DFT results

Crystal  Symmetry  System  Functional  Workfunction [eV]
SrAuIn  Pnma  (001) surface, ending in Sr over Au  DFT (r2SCAN)  2.68
Y2Al  Pnma  (100) surface, ending in Y over Y and Al  DFT (r2SCAN)  2.80
BiLa6O12 (21-34)  R-3  top layer 2 O, then LaO  DFT (r2SCAN)  4.90
HfNi4Sb4Ti2 (101)  I-42m  top layer Sb, then Ni  DFT (r2SCAN)  4.56
Ba6N6OOs2 (01-12)  R-3  top layer half a plane of O, then 2 Ba  DFT (r2SCAN)  2.23
Mo4Nb (40-1)  C2/m  top layer Mo4Nb, then Mo4Nb  DFT (r2SCAN)  4.48
Al8CaMn4 (101)  I4/mmm  top layer Al, then Al and Mn2Al2  DFT (r2SCAN)  4.29
Ca2FeGe4Ni3 (101)  P-4m2  top layer 2 Ca, then NiGe  DFT (r2SCAN)  2.33
Ga3SnSr2Zn4 (112)  P-4m2  top layer Ga, then Zn  DFT (r2SCAN)  3.70
CdPt2Sr2 (101)  Immm  top layer half a plane of Cd, then Sr  DFT (r2SCAN)  2.73
CuGa4NiSc2 (001)  Amm2  top layer Cu, then 2 Ga  DFT (r2SCAN)  4.43
Nb2MoRh  P4/mmm  (101) surface, ending in Mo over Nb  DFT (r2SCAN)  3.73
Y6C2PSe3  C2/m  (001) surface, ending in half a plane of P over Y  DFT (r2SCAN)  4.12
B6Dy2Ni3 (110)  Cmmm  top layer 2 B, then Dy  DFT (r2SCAN)  4.35
nisbite (nickel diantimonide)  -  (100) surface plane, top layer half a plane of Ni, then Sb  DFT (r2SCAN)  4.51
CoIrZn6 (100)  Pmm2  top layer CoZn3, then IrZn3  DFT (r2SCAN)  4.63
MgRu2W (110)  Fm-3m  top layer MgRu2W, then MgRu2W  DFT (r2SCAN)  4.48
β1-NiZn (100)  -  top layer Zn, then Ni  DFT (r2SCAN)  3.53
Al18Mg3V2 (111)  Fd-3m  top layer Mg, then 3 Al  DFT (r2SCAN)  4.12
MoNb15O41 (20-1)  C2  top layer O (out of 4 O), then Nb, half a plane of O, Nb, 2 O and NbO  DFT (r2SCAN)  5.27
Al8Fe4Y (110)  I4/mmm  top layer half a plane of Fe, then 2 Al  DFT (r2SCAN)  4.23
YAu  Cmcm  (010) surface, ending in Y over Au  DFT (r2SCAN)  3.35
B4Fe3Mn (111)  Pmm2  top layer 2 B, then MnFe  DFT (r2SCAN)  4.90
MgNi2Sn2 (001)  Pmmn  top layer MgSn, then Ni  DFT (r2SCAN)  3.78
BiHgN (001)  P-1  top layer Bi, then Bi and N  r²SCAN+rVV10  4.20
L12 scandium trialuminide (110)  -  top layer ScAl, then 2 Al  DFT (r2SCAN)  3.64
Ni9AlB8  Cmcm  (111) surface, ending in Ni2B2 (out of Ni3B2) over Ni  DFT (r2SCAN)  5.08
Ni3Si  Pm-3m  (110) surface, ending in 2 Ni over NiSi  DFT (r2SCAN)  4.36
AlCo2ScZr (101)  Imm2  top layer Sc, then 2 Co  DFT (r2SCAN)  2.90
Ga3Zr2 (111)  Fdd2  top layer 2 Ga, then Zr  DFT (r2SCAN)  4.46
CsOS2V2 (101)  P4/mmm  top layer VO, then S  DFT (r2SCAN)  2.89
Cu2F6Ga (001)  Pnnm  top layer Cu, then 2 F  DFT (r2SCAN)  5.58